Ti10Ta5C12 (P31m) by r2SCAN → density 8.29 g/cm³, energy above competing phases 18 meV/atom, cohesive energy 7.51 eV/atom, states at Fermi level 0.128 per eV per atom
Ba3LaRuO6 (R-3c) by r2SCAN → bulk modulus 103 GPa
Na4Li(CN2)2(N3) (I4/mmm) by HSE06 → calculated least direct gap 4.23 eV
CaRuIr (Imma) by r2SCAN → volume 17.9 Å³ per atom